Calculated properties

TM run on WYMgCaO6 [Cm, monoclinic] finished: density of states within about 0.2 eV of the Fermi energy = 0.502 states/eV per atom